First-principles data

Q: What does ωB97M-V//ωB97X-D3(BJ) give for the gas-phase dissociative ionization e⁻ + c-C4F7 → c-C4F6⁺ + F + 2 e⁻ (parent molecule: heptafluorocyclobutyl radical) (remark: not checked against measurements)?
A: The thermochemical threshold Eth(0 K) is 13.24 eV.

Task: estimate the r2SCAN-D4//ωB97X-D3(BJ) result for the gas-phase dissociative electron attachment e⁻ + Zr(iPr)Cl3 → Zr(iPr)Cl2⁻ (rearranged) + Cl (remark: not checked against measurements; a ground state's spin is unsure).
Answer: thermochemical threshold Eth(0 K) 4.23 eV

Task: estimate the PBE0-D3(BJ)//ωB97X-D3(BJ) result for the gas-phase dissociative ionization e⁻ + HfCl3(NiPr2) → HfCl3⁺ + NiPr2 + 2 e⁻ (remark: not checked against measurements).
Answer: thermochemical threshold Eth(0 K) 11.96 eV

Task: estimate the B2GP-PLYP-D3(BJ)//ωB97X-D3(BJ) result for the gas-phase dissociative ionization e⁻ + Rh(EtCp)(CO)2 → Rh(EtCp)(CO) + CO⁺ + 2 e⁻ (remark: not checked against measurements; a ground state's spin is unsure).
Answer: thermochemical threshold Eth(0 K) 16.50 eV

Q: What does r2SCAN-D4//ωB97X-D3(BJ) give for the gas-phase ion-pair formation e⁻ + SiCl3(Me-amd) → SiCl2(Me-amd)⁺ + Cl⁻ + e⁻ (Me-amd: N,N'-dimethylacetamidinato) (remark: not checked against measurements)?
A: The thermochemical threshold Eth(0 K) is 5.90 eV.

Q: What does PBE0-D3(BJ)//ωB97X-D3(BJ) give for gas-phase dissociative attachment (e + Ru(C2H4)(CO)2 → C2H4 + Ru(CO)2⁻) (remark: not checked against measurements)?
A: The thermochemical threshold Eth(0 K) is 0.29 eV.

Q: What does PBE0-D3(BJ)//ωB97X-D3(BJ) give for electron-impact dissociative attachment of HfCl3(O2CH) gas forming HfCl2(O2CH) and Cl⁻ (remark: not checked against measurements)?
A: The thermochemical threshold Eth(0 K) is 1.61 eV.

Q: What does r2SCAN-D4//ωB97X-D3(BJ) give for the gas-phase dissociative electron attachment e⁻ + iPrNH2 → iPr + NH2⁻ (parent molecule: isopropylamine) (remark: not checked against measurements)?
A: The thermochemical threshold Eth(0 K) is 2.69 eV.

Q: What does r2SCAN-D4//ωB97X-D3(BJ) give for the gas-phase dissociative electron attachment e⁻ + AlH3(NMe3) → AlH3⁻ + NMe3 (remark: not checked against measurements)?
A: The thermochemical threshold Eth(0 K) is 0.84 eV.

Q: What does ωB97M-V//ωB97X-D3(BJ) give for electron ionization of gaseous ZnCl(OH) with neutral loss of ZnCl to leave OH⁺ and 2 free electrons (remark: not checked against measurements)?
A: The thermochemical threshold Eth(0 K) is 17.10 eV.

Task: estimate the PBE0-D3(BJ)//ωB97X-D3(BJ) result for the gas-phase dissociative ionization e⁻ + Ni(CO)3(CNMe) → Ni(CO)2(CNMe)⁺ + CO + 2 e⁻ (CNMe: methyl isocyanide) (remark: not checked against measurements; the double hybrid and the other functionals disagree).
Answer: thermochemical threshold Eth(0 K) 7.89 eV

Task: estimate the r2SCAN-D4//ωB97X-D3(BJ) result for the gas-phase dissociative ionization e⁻ + GaCl3(NHMe2) → GaCl3 + HNMe2⁺ + 2 e⁻ (remark: not checked against measurements).
Answer: thermochemical threshold Eth(0 K) 9.56 eV

Q: What does PBE0-D3(BJ)//ωB97X-D3(BJ) give for the gas-phase ion-pair formation e⁻ + HSCH2CH2SH → HSCH2CH2S⁺ (rearranged) + H⁻ + e⁻ (parent molecule: 1,2-ethanedithiol) (remark: not checked against measurements)?
A: The thermochemical threshold Eth(0 K) is 9.64 eV.

Task: estimate the ωB97M-V//ωB97X-D3(BJ) result for the gas-phase dissociative electron attachment e⁻ + MoCp2(OH) → MoCp2⁻ + OH (remark: not checked against measurements).
Answer: thermochemical threshold Eth(0 K) 2.68 eV

Task: estimate the PBE0-D3(BJ)//ωB97X-D3(BJ) result for the gas-phase electron-impact dissociative ionization e + Mo(CO)5(PH3) → Mo(CO)4(PH3)⁺ + CO + 2e (remark: not checked against measurements).
Answer: thermochemical threshold Eth(0 K) 9.48 eV

Q: What does PBE0-D3(BJ)//ωB97X-D3(BJ) give for dissociative electron attachment to gas-phase GaCl2(NSi2H6) yielding GaCl(NSi2H6)⁻ + Cl (remark: not checked against measurements)?
A: The thermochemical threshold Eth(0 K) is 1.37 eV.

Task: estimate the r2SCAN-D4//ωB97X-D3(BJ) result for the gas-phase dissociative electron attachment e⁻ + YCl2(OiPr) → YCl2 + OiPr⁻ (remark: not checked against measurements).
Answer: thermochemical threshold Eth(0 K) 3.27 eV

Task: estimate the r2SCAN-D4//ωB97X-D3(BJ) result for the gas-phase dissociative electron attachment e⁻ + GeMe2Br2 → GeMeBr2⁻ + CH3 (remark: not checked against measurements).
Answer: thermochemical threshold Eth(0 K) 0.15 eV

Q: What does CCSD(T)//ωB97X-D3(BJ) give for the gas-phase dissociative ionization e⁻ + BCl(OMe) → BCl + OCH3⁺ (rearranged) + 2 e⁻ (remark: not checked against measurements)?
A: The thermochemical threshold Eth(0 K) is 11.17 eV.

Task: estimate the CCSD(T)//ωB97X-D3(BJ) result for electron-impact dissociative attachment of MoOClI gas forming MoClI and O⁻ (remark: not checked against measurements; some of this molecule's thresholds have a large triples correction).
Answer: thermochemical threshold Eth(0 K) 5.37 eV

Task: estimate the ωB97M-V//ωB97X-D3(BJ) result for the gas-phase dissociative ionization e⁻ + Ti(OMe)4(OH2) → Ti(OMe)4⁺ + H2O + 2 e⁻ (remark: not checked against measurements).
Answer: thermochemical threshold Eth(0 K) 9.19 eV

Task: estimate the r2SCAN-D4//ωB97X-D3(BJ) result for the gas-phase ion-pair formation e⁻ + YCl2(NEtMe) → YCl(NEtMe)⁺ (rearranged) + Cl⁻ + e⁻ (remark: not checked against measurements).
Answer: thermochemical threshold Eth(0 K) 7.31 eV

Task: estimate the ωB97M-V//ωB97X-D3(BJ) result for the gas-phase dissociative ionization e⁻ + AlMe3(NCMe) → AlMe3⁺ + MeCN + 2 e⁻ (NCMe: acetonitrile) (remark: not checked against measurements).
Answer: thermochemical threshold Eth(0 K) 9.60 eV

Task: estimate the r2SCAN-D4//ωB97X-D3(BJ) result for the gas-phase ion-pair formation e⁻ + WCl5(SMe2) → WCl5⁻ + Me2S⁺ + e⁻ (remark: not checked against measurements).
Answer: thermochemical threshold Eth(0 K) 6.22 eV